DFT results

Formula	Case	Functional	Remark	Segregation energy at the most stable site, relative to the most stable site in bulk Mo (negative = bound) [eV]
F at the Σ5 symmetric tilt GB in bcc Mo with boundary plane (210) and tilt axis [001]	GB solute coverage = 1.13 atoms nm⁻²	RPBE	the same calculation in r2SCAN missed its lab check	-2.45